Simulation summary

Crystal	Space group	System	Method	Remark	Result
alpha-GaN	-	S-Li pair (S_N–Li_Ga), N↑ − N↓ equivalent to 2 μB at q = +1 and 1 μB at q = 0	DFT-r2SCAN	one charge would lose its carrier to a band; this method missed its lab check	transition level ε(+1/0) measured from the VBM -0.04 eV; transition level ε(+1/0) measured down from the CBM 2.40 eV
clean InAs(110)	-	etch step (*As)(*AsCl)(*Cl)2InCl → the surface without it + InCl3(g) (InCl3 leaving; once the site has reacted with 3 Cl2), surface area of 1.57 nm² per cell	rev-vdW-DF2//r2SCAN+rVV10	not checked against measurements; the products lie above the transition state; the saddle covers only part of the step	reaction barrier 0.38 eV; overall barrier including desorption (largest rise from any state to a later one) 1.38 eV
reaction Ir(hfac)(CO)2* + O* → Ir(CF3C(O)CC(CF3)O)(CO)2* + OH* on Ir(111) precovered with 5.0 O per nm²	-	1.61 nm² cell, hfac: hexafluoroacetylacetonate	RPBE//rev-vdW-DF2	-	reaction barrier referenced to the separately adsorbed reactants 2.79 eV
In-Ga-Zn oxide (amorphous, 2:1:3 metal atomic ratio)	-	O atom (bonded to 2 In and 2 Zn; 3.63 Å from the defect) at interstitial H (charge +1; as a hydroxyl; nearest metals In at 2.6 Å, Ga at 2.6 Å, In at 2.7 Å, In at 3.1 Å and In at 3.2 Å)	DFT-r2SCAN	not checked against measurements; a learned potential made the glass; includes a lasting rearrangement of the glass; without the cell's charged background, about 0.2 eV higher per unit of positive charge; with the core hole its sign may differ	initial-state ΔBE(O 1s) vs. the O mean in the defect-free film 0.11 eV; O 1s binding energy shift in the initial-state approximation, relative to the same atom without the defect 0.01 eV
Si-site Cu substitution at the coincidence interface joining tetragonal MoSi2(110) to O-terminated α-quartz-type SiO2(0001)	-	solute coverage 1 atom per 1.59 nm², 9:7 coincidence cell, 19° rotation, SiO2 strained 4.4% and 4%	RPBE	the same calculation in r2SCAN missed its lab check; an idealized interface, with no sites tried inside the SiO2; the partner has distorted; the fracture surfaces are metastable; the conductor would break within itself first; the bare oxygen-rich face may have a lower form	Rice-Wang change in work of separation per solute atom, solute on the MoSi2 fracture surface (negative if embrittling) -0.94 eV
amorphous In-Ga oxide (In:Ga = 1:2)	-	O atom (bonded to 3 Ga; 3.73 Å from the defect) at interstitial H (charge -1; as H on metal; nearest metals Ga at 1.5 Å, In at 2.7 Å, Ga at 2.8 Å, Ga at 3.5 Å and Ga at 3.6 Å)	HSE06 on r2SCAN geometries	such values missed their lab check; a learned potential made the glass; usually not the lowest form at this charge; includes a lasting rearrangement of the glass	¹⁷O quadrupolar coupling constant C_Q 4.85 MHz
amorphous In-Zn oxide (In:Zn = 1:2)	-	O atom (neighbours Zn at 1.97 Å (which has 4 O), Zn at 1.98 Å (4 O), Zn at 1.99 Å (5 O), In at 2.20 Å (5 O); 2.56 Å from the defect) at interstitial H (charge -1; as H on metal; nearest metals Zn at 1.8 Å, In at 1.9 Å, In at 2.3 Å, Zn at 2.8 Å and Zn at 3.2 Å)	LAK on r2SCAN geometries	such values missed their lab check; a learned potential made the glass; usually not the lowest form at this charge; includes a lasting rearrangement of the glass	¹⁷O quadrupolar coupling constant C_Q -1.84 MHz; electric field gradient asymmetry parameter 0.80
initially clean W(110) after adsorption of 4.7 S atoms per nm²	-	surface area of 0.85 nm² per cell	RPBE//r2SCAN+rVV10	r2SCAN+rVV10 missed its lab check on level shifts	Φ 4.74 eV; change in surface work function compared with the surface before modification 0.10 eV
Hf(HBr)(NH)Br3(a) → Hf(NH)Br3(a) + HBr(a), HfN(100), Hf/N termination	-	-	optB88-vdW//rev-vdW-DF2	the same calculation in rev-vdW-DF2 missed its lab check; freeing the products takes more than this barrier; only an estimate, as no saddle converged; a reactant or product has no intact minimum	activation energy (Ea) relative to the adsorbed reactant state 0.27 eV
β-Si3N4(0001) with 6.0 NH2 and 6.0 NH per nm²	-	etch step (*N)SiF3 + COF2(g) → *N(COF) + SiF4(g) (COF2 breaking the last Si-N back bond; once the site has reacted with 2 HF; the site also has a dative bond), 1.50 nm² cell	r2SCAN+rVV10	other bonds change too; the reference surface relaxed to a lower form	slab HOMO energy vs. vacuum after reaction, with any gas-phase product removed -4.66 eV; vacuum-referenced energy of the slab's lowest unoccupied state after reaction and desorption of any volatile product -0.67 eV; Δμ per cell along the outward normal (final minus initial surface, any gaseous product removed) 0.38 e Å
rutile GeO2	-	N on the O site (N_O), N↑ − N↓ equivalent to 1 μB at q = 0 and 0 μB at q = -1	DFT-r2SCAN	such values missed their lab check	E_rel (q = 0, from the q = -1 geometry) 1.06 eV; HR factor, q = 0, starting at the q = -1 geometry 19; accepting-mode phonon energy ħΩ for charge state 0, along the 0/-1 configuration coordinate 48 meV; E_rel (q = -1, from the q = 0 geometry) 1.09 eV; HR factor, q = -1, starting at the q = 0 geometry 19; accepting-mode phonon energy ħΩ for charge state -1, along the 0/-1 configuration coordinate 51 meV
oxygen vacancy in 2:3:1 amorphous In-Ga-Zn oxide (In:Ga:Zn cation ratio)	-	per-site values, averaged	DFT-r2SCAN	a learned potential made the glass; not checked against measurements; the RPA puts such levels lower in energy; some of its traps are shallow in r2SCAN, and may ionise in a larger cell	transition level ε(+2/0) measured down from the CBM -0.29 eV
clean Ta(110)	-	ordered monolayer of the thiol C11H25NS (R-SH → RS* + ½ H2, R = 11-aminoundecyl), 5.21 molecules/nm², 2 per cell	rev-vdW-DF2	this kind of calculation missed its lab check	SAM thickness (uncoated surface's top atom to molecules' top atom, H atoms excluded) 15.4 angstrom
low-density a-InGaZnO4 model with ρ = 5.24 g·cm⁻³	-	O atom (of those within 4 Å) whose 1s level changes most at an O vacancy (charge +2)	HSE06 on r2SCAN geometries	such values missed their lab check; a learned potential made the glass; some sites aren't minima in HSE06; most sites include a lasting rearrangement of the glass	average magnitude of C_Q = e²qQ/h for ¹⁷O across 35 sites 4.64 MHz; minimum magnitude of the ¹⁷O quadrupolar coupling constant C_Q over 35 sites 1.95 MHz; maximum magnitude of the ¹⁷O quadrupolar coupling constant C_Q over 35 sites 7.33 MHz; standard deviation (1σ) of the magnitude of the ¹⁷O quadrupolar coupling constant C_Q over 35 sites 1.53 MHz; absolute value of C_Q(¹⁷O), averaged over the 3 sites with 2 In + 1 Ga coordination 5.38 MHz
Si-N cleavage reaction in silicon nitride wet etching by aqueous OH⁻ (model cluster SiF3-N(SiH3)2)	-	1 M etchant, 6 more waters treated explicitly, associative channel	r2SCAN-D4/SMD//B3LYP-D4	this method missed its lab check; in ωB97M-V/SMD it lies below a neighboring minimum, so is no barrier from that side	Gibbs free energy of TS2 (Si–O bond formation) relative to the separated reactants at 25 °C -31.3 kJ mol⁻¹; ΔG_TS4 relative to the sum of the isolated reactants (Si-N scission, T = 25 °C) -58.1 kJ mol⁻¹
4H-SiC	P6_3mc, #186	O-S pair (O_i–S_C), 4H polytype, charge +1, spin 1/2, on the quasi-cubic site of C, about C1 symmetry, nucleus: Si with 4 C at 1.81 to 1.89 Å, 1.81 Å from the atom with the most spin	DFT-HSE06	this charge is never the stable one	spin density integrated over the atom's Voronoi cell 0.017 electrons; s-orbital spin population in the atom's PAW sphere -0.003 electrons; PAW-sphere p spin population of the atom -0.007 electrons; d contribution to the site's PAW-sphere spin magnetisation 0.014 electrons
Ti-doped GaAs (F-43m, 6.9×10²⁰ cm⁻³, 3.12% of Ga sites substituted)	-	neutral dopant in a -42m configuration, repeated periodically, cell clamped at the dopant-free r2SCAN lattice, SO coupling ignored	TASK on r2SCAN geometries	not checked against measurements; another form is close in energy, and other methods may prefer it; one dopant per cell can't show mixed charge states	number of free carriers per dopant atom in the host bands 0.00
hydroxylated (101) face of α-cristobalite SiO2 with 4.9 OH nm⁻² present as single silanols	-	band of the Si-O stretch of OH bonded to Si (2 modes per cell) at the reacting site before the step O-Ru(EtCp)* + N2H4 → O-Ru(NHNH2)* + EtCpH (earlier: Ru(EtCp)(dmpd) binds at O-H and loses dmpd as Hdmpd; dmpd = 2,4-dimethylpentadienyl), in-plane cell area of 1.6 nm²	r2SCAN+rVV10	-	bond length averaged over the stretching bonds 1.629 angstrom; Cartesian IFC between the bonded atoms in the bond direction 26.2 eV/Å²
Si3H8* → SiH3SiH2SiH2* + H* on Si-terminated PtSi(011) (b < a < c) with 6.3 Cl nm⁻² preadsorbed	-	in-plane cell area 1.58 nm²	rev-vdW-DF2	this method missed its lab check on clean surfaces' barriers; the surface itself rearranges	activation energy (Ea) relative to the adsorbed reactant state 0.83 eV; reverse barrier referenced to the products adsorbed separately 0.68 eV; transition-state level on the energy profile, with the gas-phase reactant as zero 0.47 eV
the gas-phase silylation MoF6 + Si2Cl6 → Mo(SiCl3)F5 + SiCl3F	-	-	ωB97X-D3(BJ)	-	reaction entropy change ΔS at 298 K and a pressure of 1 bar 21.7 J/(mol K); ΣZPE(products) − ΣZPE(reactants) 1.4 kJ mol⁻¹
reaction of HF with Ge(SiH3)(OH)2–SiH3 (model compound for SiGe) that cleaves the Ge–Si linkage in aqueous solution	-	reactants plus 2 explicit H2O, etchant conc. 1 M, direct non-adduct route	ωB97M-V/C-PCM//B3LYP-D4	this method missed its lab check	ΔGRC relative to isolated reactants (T = 25 °C) 18.0 kJ mol⁻¹; Gibbs energy of the first transition state relative to the separated reactants (Ge-F forms, Ge-Si breaks and 2 H transfers, 25 °C) 171.1 kJ/mol; ΔG(INT) relative to isolated reactants (bond cleaved, new group on central atom, T = 25 °C) 156.0 kJ mol⁻¹; free energy at 25 °C of the second activated complex (2 hydrogen transfers) relative to the sum of the individual reactant free energies 155.4 kJ mol⁻¹; ΔGPC relative to isolated reactants (T = 25 °C) -23.3 kJ mol⁻¹
B4 ZnO	-	vacancy-S pair (V_Zn–S_O), charge -1, spin 1/2, about Cs symmetry, nucleus: O with 4 Zn at 1.96 to 1.98 Å, 3.48 Å from the atom with the most spin, mean of 2 alike	r2SCAN on HSE06 geometries	this charge is never the stable one	quadrupolar coupling constant χ of oxygen-17 -0.51 MHz; spin density integrated over the atom's Voronoi cell 0.015 electrons
the gas-phase protolysis MoCl5 + PH3 → Mo(PH2)Cl4 + HCl	-	-	transition-state theory with Eckart tunneling on ωB97M-V//ωB97X-D3(BJ)	this method missed its lab check on rates	log10 k at 100 °C (high-pressure limit, k in cm³ molecule⁻¹ s⁻¹) -22.2; log10 k at 200 °C (high-pressure limit, k in cm³ molecule⁻¹ s⁻¹) -20.5; log10 k at 300 °C (high-pressure limit, k in cm³ molecule⁻¹ s⁻¹) -19.3; log10 k at 400 °C (high-pressure limit, k in cm³ molecule⁻¹ s⁻¹) -18.4
hexagonal La2O3	-	Zr-Y pair (Zr_La–Y_La), charge 0, spin 1/2, about Cs symmetry, nucleus: Zr with 5 O at 2.06 to 2.13 Å, part of the defect and with the most spin	PBEsol on HSE06 geometries	this charge is never the stable one; the sign means little, as η is near 1	⁹¹Zr quadrupole coupling constant CQ -48.0 MHz
reaction ScCp2Cl(g) + 12 Al(CH3)2Cl(g) → Al3Sc(s) + 2 AlCp(g) + 6 Al(CH3)Cl2(g) + AlCl(g) + 18 CH3(g)	-	-	CCSD(T) with measured sublimation enthalpies and rev-vdW-DF2's formation energy of the solid	-	ΔH_rxn(298 K) 36.09 eV
monoclinic HfO2	P21/c	S on O's site next to Sr on Hf's site, charge -1, spin 1/2, on the O site with 3 Hf at a mean 2.08 Å, about C1 symmetry, nucleus: Hf with 7 O at 2.06 to 2.25 Å and 1 S at 2.73 Å, 2.73 Å from the atom with the most spin	DFT-HSE06	this charge is never the stable one	spin density integrated over the atom's Voronoi cell -0.007 electrons; d contribution to the site's PAW-sphere spin magnetisation -0.006 electrons
the aqueous cleavage of the Si-O bond of Si(OH)F2-OH by H3PO4 with H3O⁺	-	3 further explicit waters, etchant at 1 mol/L, its parts already together, associative path	PBE0-D3(BJ)/SMD//B3LYP-D4	this method missed its lab check	Gibbs free energy barrier at 25 °C (largest rise from the reactants or any preceding minimum) 46.5 kJ mol⁻¹; log10 of the Eyring rate constant per bond (s⁻¹) at 25 °C and 1 M preassociated etchant 4.6
SnSSe(S-Sn-Se)/SnSe2 in AbC AbC stacking, SnSSe on top and its atoms listed from the bottom	-	stacking order: bottom → top, anions: uppercase, in-plane lattices: strained to match	HSE06 on r2SCAN+rVV10 geometries	not checked against measurements	theoretical band gap Eg 1.24 eV
substitutional Ga on the As site near the interface of Al2O3 on In0.5Ga0.5As(110)	-	site 5.1 Å inside In0.5Ga0.5As from interface 1, where the upper (110) face of In0.5Ga0.5As meets Al2O3, with 2 Ga and 2 In nearest neighbours	DFT-HSE06	one site in one model; this method missed its lab check	isotropic HFCC (69Ga) of the atom with the largest spin population, charge state -1 -7.3 MHz
O interstitial near the amorphous HfO2/amorphous SiO2 interface	-	host a-HfO2, depth from interface 1: 5.3 Å, bonded neighbors: 2 O at q = +2, 3 Hf at q = -2, Fermi level: VBM of a-HfO2, reservoir: O2 molecules	DFT-HSE06	one site in one model; not checked against measurements	E_form(q = +2) -1.31 eV; E_form(q = +1) 0.14 eV; E_form(q = -1) 3.40 eV
second transition state (TS2) in the mechanism by which HF cleaves the Ga–N bond of GaF2(H2O)-NHGa(OH)2(H2O) (a cluster representing GaN) in water	-	3 further explicit waters, etchant at 1 mol/L, a path on which the metal first binds the new group; at this point: Ga-N breaks and H transfer	ωB97M-V/SMD//B3LYP-D4	-	bond order (Wiberg) of the Ga–N linkage to the departing fragment 0.13; IAO partial charge of the central Ga 1.42 e; partial charge on the leaving nitrogen from intrinsic atomic orbital analysis -0.99 e
layered h-AlN (constrained flat) with 16.7% Y on the cation sublattice and the dopants restricted to every other c-plane	-	relaxed lattice, Al40Y8N48 simulation cell	HSE06 on r2SCAN+rVV10 geometries	not checked against measurements	valence band top measured from that of the wurtzite phase, using anion alignment 1.03 eV; ΔEc relative to wurtzite (anion-aligned) 0.02 eV